First-principles data

Calculations on the reaction Y-O-H* + Ti(OMe)4 → Y-O-Ti(OMe)3* + MeOH (next cycle's ligand exchange; following O-H* + YCp3 → O-Y(C5H5)2* + CpH and then O-Y(C5H5)2* + H2O → O-Y(C5H5)(OH)* + CpH and then O-Y(C5H5)(OH)* + H2O → O-Y(OH)2* + CpH; the grafted Y is bonded to three O and one OH of the surface) on α-cristobalite SiO2(101) with 4.9 single silanols per nm² (1.63 nm² cell) with r²SCAN+rVV10 (remark: a surface group had already gained or lost an atom, unlike in the equation; the reference surface relaxed to a lower form; the starting fragment isn't quite the equation's) yield a final-state Ti–O bond length (new bond) of 1.74 Å.